Computed values

When MnCu3Al4 (P4/mmm) is calculated with SevenNet-l3i5 (machine-learned potential), the cell volume per atom is 13.3 Å3/atom.

We ran PBEsol+D3 on ordered AlAs0.6Sb0.4(0 1 0) (Cm) (thickness t = 4.2 Å) and found that its E_vac − E_CBM is 3.68 eV.

We ran r2SCAN on Hf8C2N3 (C2/m) and found that its ΔH_f is -1.22 eV per atom.

When a neutral Y vacancy in Y2ZrO5 (C2/c) (32-atom cell) is calculated with r2SCAN+D3(BJ), the net spin magnetisation per cell is 3 μB and the highest spin magnetic moment among all atomic sites is 0.841 μB.